We ran LDA on HfZrNi₄B₄ (space group Cmmm, #65) (remark: doubtful: it includes the strain energy of another functional's geometry) and found that its energy of mixing from HfNi2B2 and ZrNi2B2 in the I4/mmm structure is 0.626 meV/atom.